Simulation summary

When ZrHf5N8 (I-4) is calculated with PBEsol, the shear modulus (Hill average) is 22.85 GPa, the Young's modulus (Hill average) is 64.85 GPa, the highest zone-centre vibration of the computed cell is 784.8 cm⁻¹, the energy of mixing from Hf3N4 and Zr3N4 in the I-43d structure is 0.343 meV/atom and the Poisson's ratio (Hill average) is 0.419.
When ReSTe(001) surface (F-43m) (15.3 Å film) is calculated with PBE, the work function is 4.72 eV.
When ThCu2 (P6/mmm) is calculated with PBEsol, the formation energy is -0.18 eV/atom.
When ZnMgTe2(11-20) surface (P3m1) (6.7 Å film) is calculated with PBE, the electron affinity is 3.31 eV.
When a (010) film of TaWSi4 (about 8 Å thick ({001} on the underlying tetragonal axes), with As for the outermost Si) is calculated with PBE, the work function is 4.68 eV.
We ran LDA on alpha-alumina(0001) surface (R-3c) (10.8 Å film) (remark: doubtful: it includes the strain energy of another functional's geometry) and found that its surface energy is 2.18 J/m2. Experimentally, Al2O3 (R-3c) has a mean surface energy of 1 J/m² (from equilibrium with liquid nickel, sessile drop).
When MoW2Si6 (C222) is calculated with revPBE, the calculated gap between filled and empty levels is 0.000 eV.
When the (11-20) surface of Cd2SSe (R-3m) (5.9 Å film) is calculated with PET-OMAD-S (machine-learned potential), the surface energy is 0.73 J/m2.